Calculated properties

## hexagonal calcium iron germanide CaFe$_6$Ge$_6$ (P6/mmm)
r2SCAN meta-GGA results
net magnetization: 0.0 μB per atom

## tetragonal calcium manganese arsenide CaMn$_2$As$_2$ (I4/mmm)
r2SCAN meta-GGA results
enthalpy of formation: -0.8 eV atom⁻¹

## orthorhombic LaCoSn$_3$ intermetallic (Cmmm)
r2SCAN meta-GGA results
Sn 5s orbital occupancy per atom: 1.4
barycentre of the filled part of the Sn 5s band referenced to the Fermi energy: -7.56 eV
Sn 5p orbital occupancy per atom: 2.7
barycentre of the filled part of the Sn 5p band referenced to the Fermi energy: -2.82 eV

## monoclinic K$_2$CrH$_2$F$_8$ (P2$_1$/c)
r²SCAN+U results
Cr NQCC (absolute value): 27.4 MHz
highest Cr NQR frequency: 13.7 MHz
V$_{zz}$(H): 2.75 ×10²¹ V/m²
η of the EFG at H: 0.02
H NQCC (absolute value): 0.190 MHz
highest H NQR frequency: 0.143 MHz

## monoclinic CuCr$_2$(P$_2$O$_7$)$_2$ (P2$_1$/c)
r²SCAN+U results
elastic constant C$_{11}$: 168 GPa
elastic constant C$_{12}$: 54.4 GPa
elastic constant C$_{13}$: 20.2 GPa
elastic constant C$_{22}$: 128 GPa
elastic constant C$_{23}$: 10.0 GPa
elastic constant C$_{33}$: 181 GPa

## MgSO4 (F-43m)
r²SCAN + spin-orbit coupling results
spin splitting of the valence band: 0.00 meV
energy separation of the spin-split conduction bands: 0.00 meV

## triclinic C$_{14}$H$_{13}$BrCl$_2$N$_2$O$_2$PtS (P-1)
r²SCAN+rVV10 results
shortest Pt–Cl distance: 2.31 angstrom

## monoclinic samarium erbium sulfide SmEr$_3$S$_6$ (P2$_1$/m)
r2SCAN meta-GGA results
electron effective mass along b: 0.40 m_e
electron effective mass in a direction tilted 8 degrees from the perpendicular to the ab plane: 0.91 m_e
electron effective mass m$_e$* at 8° from a: 1.6 m_e